Calculated properties

We ran DFT-r2SCAN on an O atom (neighbours Ga at 2.10 Å (which has 4 O), In at 2.13 Å (6 O), In at 2.28 Å (5 O), In at 2.29 Å (7 O); 3.08 Å from the defect) at an O vacancy (charge +1; the missing O was bonded to 1 In and 2 Ga; nearest metals Ga at 1.7 Å, Ga at 1.7 Å, In at 2.6 Å, In at 3.6 Å and In at 3.9 Å) in a-In-Ga-O (cation ratio In:Ga = 1:1) (remark: not checked against measurements; a learned potential made the glass; this form is never the stable one in HSE06) and found that its A_iso(¹⁷O) is -40.6 MHz, its smallest-magnitude ¹⁷O A-tensor principal component is -30.3 MHz, its principal value of A(¹⁷O) with the second-largest magnitude is -30.4 MHz and its principal value of A(¹⁷O) with the largest magnitude is -60.9 MHz.

When an O atom (neighbours Ga at 1.81 Å (which has 3 O), Zn at 1.98 Å (4 O), In at 2.12 Å (5 O); 2.85 Å from the defect) at an O vacancy (charge +1; the missing O was bonded to 1 In, 1 Ga and 2 Zn; nearest metals Ga at 1.9 Å, In at 2.2 Å, Zn at 2.4 Å, Zn at 2.6 Å and Ga at 3.4 Å) in amorphous InGaZnO4 (cooled at 270 K/ps) is calculated with HSE06 on r²SCAN geometries (remark: not checked against measurements; a learned potential made the glass; this form is never the stable one in HSE06), the A_iso(¹⁷O) is -43.7 MHz, the smallest-magnitude ¹⁷O A-tensor principal component is -33.2 MHz, the principal value of A(¹⁷O) with the second-largest magnitude is -34.0 MHz and the principal value of A(¹⁷O) with the largest magnitude is -63.8 MHz.

We ran DFT-r2SCAN on an O atom (neighbours Ga at 1.83 Å (which has 3 O), Ga at 1.91 Å (4 O), Zn at 2.09 Å (5 O); 2.64 Å from the defect) at an O vacancy (charge +1; the missing O was bonded to 1 Ga and 2 Zn; nearest metals Ga at 1.8 Å, Zn at 1.8 Å, Zn at 1.8 Å, Zn at 3.1 Å and Zn at 3.4 Å) in a-Ga-Zn-O (cation ratio Ga:Zn = 1:5) (remark: not checked against measurements; a learned potential made the glass; this form is never the stable one in HSE06) and found that its A_iso(¹⁷O) is -58.7 MHz, its smallest-magnitude ¹⁷O A-tensor principal component is -46.1 MHz, its principal value of A(¹⁷O) with the second-largest magnitude is -46.4 MHz and its principal value of A(¹⁷O) with the largest magnitude is -83.7 MHz.

We ran HSE06 on r²SCAN geometries on an O atom (neighbours In at 2.11 Å (which has 5 O), In at 2.14 Å (5 O), In at 2.14 Å (5 O); 2.38 Å from the defect) at an O vacancy (charge +1; the missing O was bonded to 3 In and 1 Zn; nearest metals Zn at 1.8 Å, In at 2.1 Å, In at 2.2 Å, In at 2.8 Å and Zn at 3.0 Å) in a-In–Ga–Zn–O with cation ratio In:Ga:Zn = 5:1:3 (remark: not checked against measurements; a learned potential made the glass; it may ionize in a larger cell; this form is never the stable one in HSE06) and found that its A_iso(¹⁷O) is -75.8 MHz, its smallest-magnitude ¹⁷O A-tensor principal component is -68.7 MHz, its principal value of A(¹⁷O) with the second-largest magnitude is -69.6 MHz and its principal value of A(¹⁷O) with the largest magnitude is -89.3 MHz.

When an O atom (neighbours In at 2.17 Å (which has 5 O), In at 2.21 Å (5 O), In at 2.21 Å (5 O), In at 2.25 Å (6 O); 2.99 Å from the defect) at an O vacancy (charge +1; the missing O was bonded to 1 In, 1 Ga and 1 Zn; nearest metals Zn at 1.7 Å, Ga at 2.0 Å, In at 2.2 Å, Ga at 2.8 Å and Zn at 3.5 Å) in a-In–Ga–Zn–O with cation ratio In:Ga:Zn = 2:1:1 is calculated with LAK on r²SCAN geometries (remark: not checked against measurements; a learned potential made the glass; it may ionize in a larger cell; this form is never the stable one in HSE06), the A_iso(¹⁷O) is -31.8 MHz, the smallest-magnitude ¹⁷O A-tensor principal component is -24.1 MHz, the principal value of A(¹⁷O) with the second-largest magnitude is -24.4 MHz and the principal value of A(¹⁷O) with the largest magnitude is -47.0 MHz.

We ran LAK on r²SCAN geometries on an O atom (neighbours Zn at 1.93 Å (which has 4 O), Zn at 1.97 Å (4 O), In at 2.09 Å (5 O); 2.53 Å from the defect) at interstitial H (charge 0; as H on metal; nearest metals Zn at 1.7 Å, In at 2.2 Å, Zn at 2.3 Å, In at 2.6 Å and Zn at 2.9 Å) in a-In-Zn-O (cation ratio In:Zn = 1:1) (remark: a learned potential made the glass; the structure isn't a minimum in HSE06; this form is never the stable one in HSE06) and found that its A_iso(¹⁷O) is -22.0 MHz, its smallest-magnitude ¹⁷O A-tensor principal component is -3.4 MHz, its principal value of A(¹⁷O) with the second-largest magnitude is -3.8 MHz and its principal value of A(¹⁷O) with the largest magnitude is -58.7 MHz.

When an O atom (neighbours Ga at 1.87 Å (which has 3 O), Ga at 1.89 Å (5 O), Ga at 1.89 Å (5 O); 2.86 Å from the defect) at an O vacancy holding one H (charge 0; as H on metal; the missing O was bonded to 2 Ga and 1 Zn; nearest metals Ga at 1.6 Å, Ga at 1.8 Å, Zn at 2.2 Å, Ga at 2.9 Å and Ga at 3.1 Å) in amorphous Ga-Zn oxide (Ga:Zn = 5:1) is calculated with HSE06 on r²SCAN geometries (remark: not checked against measurements; a learned potential made the glass; it may ionize in a larger cell; this form is never the stable one in HSE06), the A_iso(¹⁷O) is -62.0 MHz, the smallest-magnitude ¹⁷O A-tensor principal component is -48.8 MHz, the principal value of A(¹⁷O) with the second-largest magnitude is -48.9 MHz and the principal value of A(¹⁷O) with the largest magnitude is -88.4 MHz.

We ran DFT-r2SCAN on an O atom (neighbours Ga at 1.89 Å (which has 4 O), Ga at 1.95 Å (3 O), In at 2.24 Å (6 O), In at 2.32 Å (6 O); 3.28 Å from the defect) at an O vacancy holding one H (charge 0; as H on metal; the missing O was bonded to 2 Ga and 1 Zn; nearest metals Ga at 1.7 Å, Zn at 1.9 Å, Ga at 1.9 Å, Ga at 2.9 Å and Zn at 3.5 Å) in amorphous In-Ga-Zn oxide (In:Ga:Zn = 1:3:2) (remark: not checked against measurements; a learned potential made the glass; this form is never the stable one in HSE06) and found that its A_iso(¹⁷O) is -71.6 MHz, its smallest-magnitude ¹⁷O A-tensor principal component is -59.9 MHz, its principal value of A(¹⁷O) with the second-largest magnitude is -60.1 MHz and its principal value of A(¹⁷O) with the largest magnitude is -94.9 MHz.

We ran LAK on r²SCAN geometries on an O atom (neighbours Ga at 1.87 Å (which has 4 O), Zn at 2.18 Å (4 O), Ga at 2.23 Å (4 O), In at 2.25 Å (6 O); 2.93 Å from the defect) at an O vacancy (charge +1; the missing O was bonded to 1 Ga and 2 Zn; nearest metals Zn at 1.6 Å, Ga at 2.0 Å, Zn at 2.2 Å, Ga at 3.2 Å and In at 3.6 Å) in amorphous In-Ga-Zn oxide (In:Ga:Zn = 1:4:1) (remark: not checked against measurements; a learned potential made the glass; this form is never the stable one in HSE06) and found that its A_iso(¹⁷O) is -34.2 MHz, its smallest-magnitude ¹⁷O A-tensor principal component is -23.7 MHz, its principal value of A(¹⁷O) with the second-largest magnitude is -23.8 MHz and its principal value of A(¹⁷O) with the largest magnitude is -55.1 MHz.

When an O atom (neighbours Ga at 1.79 Å (which has 3 O), Zn at 1.94 Å (5 O), Zn at 1.97 Å (4 O); 2.89 Å from the defect) at an O vacancy (charge +1; the missing O was bonded to 3 Ga; nearest metals Ga at 1.6 Å, Ga at 1.9 Å, Ga at 2.7 Å, Zn at 3.2 Å and Zn at 3.2 Å) in a-Ga-Zn-O (cation ratio Ga:Zn = 1:1) is calculated with LAK on r²SCAN geometries (remark: not checked against measurements; a learned potential made the glass; this form is never the stable one in HSE06), the A_iso(¹⁷O) is -24.6 MHz, the smallest-magnitude ¹⁷O A-tensor principal component is -8.0 MHz, the principal value of A(¹⁷O) with the second-largest magnitude is -8.5 MHz and the principal value of A(¹⁷O) with the largest magnitude is -57.3 MHz.

We ran LAK on r²SCAN geometries on an O atom (neighbours Ga at 1.86 Å (which has 3 O), Ga at 1.87 Å (4 O), Zn at 1.95 Å (5 O); 3.17 Å from the defect) at an O vacancy (charge +1; the missing O was bonded to 1 In, 1 Ga and 1 Zn; nearest metals Ga at 2.1 Å, In at 2.1 Å, Zn at 2.5 Å, Zn at 3.2 Å and Ga at 3.4 Å) in amorphous In-Ga-Zn oxide (In:Ga:Zn = 1:3:6) (remark: not checked against measurements; a learned potential made the glass; this form is never the stable one in HSE06) and found that its A_iso(¹⁷O) is -57.7 MHz, its smallest-magnitude ¹⁷O A-tensor principal component is -50.9 MHz, its principal value of A(¹⁷O) with the second-largest magnitude is -51.0 MHz and its principal value of A(¹⁷O) with the largest magnitude is -71.1 MHz.

When an O atom (neighbours Ga at 1.86 Å (which has 3 O), In at 2.14 Å (5 O), In at 2.16 Å (6 O); 2.9 Å from the defect) at an O vacancy (charge +1; the missing O was bonded to 1 In, 1 Ga and 2 Zn; nearest metals Ga at 1.8 Å, Zn at 2.2 Å, Zn at 2.3 Å, In at 2.5 Å and Zn at 3.5 Å) in amorphous In-Ga-Zn oxide (In:Ga:Zn = 2:1:3) is calculated with LAK on r²SCAN geometries (remark: not checked against measurements; a learned potential made the glass; this form is never the stable one in HSE06), the A_iso(¹⁷O) is -40.8 MHz, the smallest-magnitude ¹⁷O A-tensor principal component is -31.9 MHz, the principal value of A(¹⁷O) with the second-largest magnitude is -32.6 MHz and the principal value of A(¹⁷O) with the largest magnitude is -58.0 MHz.

We ran HSE06 on r²SCAN geometries on an O atom (neighbours Zn at 1.90 Å (which has 3 O), Zn at 1.97 Å (4 O), Ga at 2.07 Å (4 O), Zn at 2.11 Å (4 O); 2.58 Å from the defect) at an O vacancy (charge +1; the missing O was bonded to 1 Ga and 3 Zn; nearest metals Ga at 2.0 Å, Zn at 2.1 Å, Zn at 2.3 Å, Zn at 2.4 Å and Zn at 3.5 Å) in a-Ga-Zn-O (cation ratio Ga:Zn = 1:2) (remark: not checked against measurements; a learned potential made the glass; this form is never the stable one in HSE06) and found that its A_iso(¹⁷O) is -100 MHz, its smallest-magnitude ¹⁷O A-tensor principal component is -90.0 MHz, its principal value of A(¹⁷O) with the second-largest magnitude is -90.0 MHz and its principal value of A(¹⁷O) with the largest magnitude is -119 MHz.

When an O atom (neighbours Zn at 1.93 Å (which has 4 O), Zn at 1.96 Å (3 O), Zn at 1.98 Å (4 O), In at 2.18 Å (5 O); 2.78 Å from the defect) at interstitial H (charge 0; as H on metal; nearest metals Zn at 1.6 Å, Zn at 1.7 Å, Zn at 2.8 Å, In at 2.9 Å and Zn at 3.4 Å) in a-In-Zn-O (cation ratio In:Zn = 1:3) is calculated with LAK on r²SCAN geometries (remark: a learned potential made the glass; the structure isn't a minimum in HSE06; this form is never the stable one in HSE06), the A_iso(¹⁷O) is -22.7 MHz, the smallest-magnitude ¹⁷O A-tensor principal component is -6.3 MHz, the principal value of A(¹⁷O) with the second-largest magnitude is -6.6 MHz and the principal value of A(¹⁷O) with the largest magnitude is -55.3 MHz.

When an O atom (neighbours Ga at 1.91 Å (which has 5 O), Ga at 2.05 Å (4 O), In at 2.10 Å (5 O), In at 2.24 Å (6 O); 2.73 Å from the defect) at an O vacancy holding one H (charge 0; as H on metal; the missing O was bonded to 3 In and 1 Zn; nearest metals In at 1.9 Å, Ga at 1.9 Å, In at 2.5 Å, In at 3.0 Å and Zn at 3.0 Å) in a-In–Ga–Zn–O with cation ratio In:Ga:Zn = 4:1:1 is calculated with LAK on r²SCAN geometries (remark: not checked against measurements; a learned potential made the glass; the structure isn't a minimum in HSE06; it may ionize in a larger cell; this form is never the stable one in HSE06), the A_iso(¹⁷O) is -32.7 MHz, the smallest-magnitude ¹⁷O A-tensor principal component is -25.3 MHz, the principal value of A(¹⁷O) with the second-largest magnitude is -25.4 MHz and the principal value of A(¹⁷O) with the largest magnitude is -47.6 MHz.

We ran DFT-r2SCAN on an O atom (neighbours Ga at 1.91 Å (which has 5 O), Ga at 1.93 Å (4 O), Ga at 1.94 Å (3 O); 2.9 Å from the defect) at an O vacancy holding one H (charge 0; as H on metal; the missing O was bonded to 3 Ga; nearest metals Ga at 1.7 Å, Ga at 2.0 Å, Ga at 2.2 Å, Ga at 3.0 Å and Ga at 3.4 Å) in Ga2O3 in the amorphous phase (remark: not checked against measurements; a learned potential made the glass; this form is never the stable one in HSE06) and found that its A_iso(¹⁷O) is -103 MHz, its smallest-magnitude ¹⁷O A-tensor principal component is -94.0 MHz, its principal value of A(¹⁷O) with the second-largest magnitude is -94.0 MHz and its principal value of A(¹⁷O) with the largest magnitude is -120 MHz.

We ran LAK on r²SCAN geometries on an O atom (neighbours Zn at 1.98 Å (which has 4 O), In at 2.08 Å (4 O), Ga at 2.20 Å (4 O), In at 2.39 Å (6 O); 1.7 Å from the defect) at an O vacancy holding one H (charge 0; as H on metal; the missing O was bonded to 2 In and 2 Ga; nearest metals In at 1.7 Å, Zn at 1.8 Å, Ga at 2.2 Å, Ga at 3.2 Å and Ga at 3.6 Å) in a-In–Ga–Zn–O with cation ratio In:Ga:Zn = 2:3:1 (remark: not checked against measurements; a learned potential made the glass; it may ionize in a larger cell; this form is never the stable one in HSE06) and found that its A_iso(¹⁷O) is -55.4 MHz, its smallest-magnitude ¹⁷O A-tensor principal component is -38.6 MHz, its principal value of A(¹⁷O) with the second-largest magnitude is -39.0 MHz and its principal value of A(¹⁷O) with the largest magnitude is -88.7 MHz.

When an O atom (neighbours Zn at 2.05 Å (which has 5 O), Zn at 2.05 Å (4 O), In at 2.15 Å (5 O), In at 2.22 Å (4 O); 2.39 Å from the defect) at an O vacancy (charge +1; the missing O was bonded to 2 In and 2 Zn; nearest metals In at 1.7 Å, Zn at 2.0 Å, Zn at 2.3 Å, Ga at 3.0 Å and In at 3.1 Å) in a-In–Ga–Zn–O with cation ratio In:Ga:Zn = 1:1:4 is calculated with HSE06 on r²SCAN geometries (remark: not checked against measurements; a learned potential made the glass; this form is never the stable one in HSE06), the A_iso(¹⁷O) is -39.9 MHz, the smallest-magnitude ¹⁷O A-tensor principal component is -28.8 MHz, the principal value of A(¹⁷O) with the second-largest magnitude is -29.1 MHz and the principal value of A(¹⁷O) with the largest magnitude is -61.9 MHz.

We ran LAK on r²SCAN geometries on an O atom (neighbours Ga at 1.92 Å (which has 5 O), Zn at 1.94 Å (5 O), In at 2.28 Å (5 O), In at 2.29 Å (5 O); 2.97 Å from the defect) at an O vacancy (charge +1; the missing O was bonded to 3 In; nearest metals In at 2.0 Å, In at 2.2 Å, In at 2.8 Å, Ga at 3.3 Å and Ga at 3.9 Å) in a-In–Ga–Zn–O with cation ratio In:Ga:Zn = 1:2:1 (remark: not checked against measurements; a learned potential made the glass; this form is never the stable one in HSE06) and found that its A_iso(¹⁷O) is -87.0 MHz, its smallest-magnitude ¹⁷O A-tensor principal component is -73.0 MHz, its principal value of A(¹⁷O) with the second-largest magnitude is -74.0 MHz and its principal value of A(¹⁷O) with the largest magnitude is -115 MHz.

We ran DFT-r2SCAN on an O atom (neighbours Ga at 1.83 Å (which has 4 O), Ga at 1.97 Å (5 O), In at 2.11 Å (4 O); 5.81 Å from the defect) at an O vacancy holding one H (charge 0; as H on metal; the missing O was bonded to 3 Ga; nearest metals Ga at 1.8 Å, Ga at 1.8 Å, Ga at 2.4 Å, Ga at 3.4 Å and Ga at 3.5 Å) in a-In-Ga-O (cation ratio In:Ga = 1:5) (remark: not checked against measurements; a learned potential made the glass; this form is never the stable one in HSE06) and found that its A_iso(¹⁷O) is -52.1 MHz, its smallest-magnitude ¹⁷O A-tensor principal component is -38.3 MHz, its principal value of A(¹⁷O) with the second-largest magnitude is -38.7 MHz and its principal value of A(¹⁷O) with the largest magnitude is -79.2 MHz.

When an O atom (neighbours Zn at 1.89 Å (which has 4 O), Zn at 1.93 Å (4 O), In at 2.09 Å (5 O); 3.3 Å from the defect) at an O vacancy (charge +1; the missing O was bonded to 3 In; nearest metals In at 2.0 Å, In at 2.0 Å, In at 2.2 Å, Zn at 3.2 Å and Zn at 3.2 Å) in a-In-Zn-O (cation ratio In:Zn = 1:5) is calculated with LAK on r²SCAN geometries (remark: not checked against measurements; a learned potential made the glass; it may ionize in a larger cell; this form is never the stable one in HSE06), the A_iso(¹⁷O) is -36.8 MHz, the smallest-magnitude ¹⁷O A-tensor principal component is -26.0 MHz, the principal value of A(¹⁷O) with the second-largest magnitude is -26.5 MHz and the principal value of A(¹⁷O) with the largest magnitude is -57.9 MHz.

When an O atom (neighbours Zn at 1.93 Å (which has 5 O), Zn at 1.97 Å (4 O), In at 2.13 Å (5 O), In at 2.17 Å (6 O); 2.39 Å from the defect) at interstitial H (charge 0; as H on metal; nearest metals Zn at 1.7 Å, In at 1.9 Å, In at 2.8 Å, Zn at 2.9 Å and Zn at 3.0 Å) in amorphous In-Ga-Zn oxide (In:Ga:Zn = 3:1:2) is calculated with DFT-r2SCAN (remark: a learned potential made the glass; the structure isn't a minimum in HSE06; this form is never the stable one in HSE06), the A_iso(¹⁷O) is -25.6 MHz, the smallest-magnitude ¹⁷O A-tensor principal component is -4.5 MHz, the principal value of A(¹⁷O) with the second-largest magnitude is -4.7 MHz and the principal value of A(¹⁷O) with the largest magnitude is -67.7 MHz.

We ran LAK on r²SCAN geometries on an O atom (neighbours Zn at 2.00 Å (which has 4 O), Zn at 2.06 Å (5 O), In at 2.13 Å (5 O), In at 2.19 Å (6 O); H at 2.25 Å; 2.24 Å from the defect) at interstitial H (charge 0; as H on metal; nearest metals Zn at 1.8 Å, Zn at 1.8 Å, Zn at 1.9 Å, Zn at 2.8 Å and In at 3.2 Å) in a-In-Zn-O (cation ratio In:Zn = 1:2) (remark: a learned potential made the glass; this form is never the stable one in HSE06) and found that its A_iso(¹⁷O) is -41.9 MHz, its smallest-magnitude ¹⁷O A-tensor principal component is -24.7 MHz, its principal value of A(¹⁷O) with the second-largest magnitude is -25.2 MHz and its principal value of A(¹⁷O) with the largest magnitude is -75.7 MHz.

When an O atom (neighbours Ga at 1.83 Å (which has 4 O), Ga at 1.90 Å (3 O), Ga at 1.94 Å (5 O); 2.32 Å from the defect) at an O vacancy holding two H (charge +1; as H2; the missing O was bonded to 4 Ga; nearest metals Ga at 1.9 Å, Ga at 2.2 Å, Ga at 2.3 Å, Ga at 2.3 Å and Ga at 3.3 Å) in a-In-Ga-O (cation ratio In:Ga = 1:2) is calculated with LAK on r²SCAN geometries (remark: not checked against measurements; a learned potential made the glass; this form is never the stable one in HSE06), the A_iso(¹⁷O) is -40.5 MHz, the smallest-magnitude ¹⁷O A-tensor principal component is -29.2 MHz, the principal value of A(¹⁷O) with the second-largest magnitude is -29.6 MHz and the principal value of A(¹⁷O) with the largest magnitude is -62.6 MHz.